DFT results

GGA-PBEsol predicts that Nb4InGa (C2/m) has a ⟨d⟩ from the Nb site to its 12 NNs of 2.965 Å. GGA-PBEsol gives NbPtGe (P2_1/m) a ⟨d⟩ from the Nb site to its 12 NNs of 2.828 Å.